Computed values

* the reaction Hf(NH)Cl3* → Hf(NH)Cl2* + Cl* on Hf/N-terminated HfN(100): rev-vdW-DF2 length of the breaking Hf-Cl bond in the transition state 4.09 Å, transition-state imaginary-mode wavenumber with immobile slab atoms, sign dropped 39 cm^-1, q<sub>Bader</sub>(ads) at the TS -1.29 e, zero-point energy correction to the forward activation energy -0.02 eV